Crystal	Space group	Functional	Result
CaScSb	P4/nmm, #129	DFT (PBEsol)	density 4.34 g/cm³; states at Fermi level 1.00 per eV per atom
Li9MgIrPd7In6(110) surface	P2, #3	r²SCAN+rVV10	surface energy 1.1 J/m2
Zn4O(BO3)2(331) surface	F4132, #210	DFT (r2SCAN)	surface energy 0.8 J/m2
PbLa2O4	R-3m	DFT (r2SCAN)	calculated least direct gap 2.53 eV